near-interfacial V_O in model 2 of an amorphous SiO2/InGaZnO4 bilayer, both layers amorphous, distance from interface 1 into the amorphous SiO2: 1.7 Å; DFT-HSE06 (remark: one site in one model; includes a wider rearrangement of the stack; this method missed its lab check); thermodynamic transition level ε(+2/0) relative to the valence band maximum of amorphous InGaZnO4 2.26 eV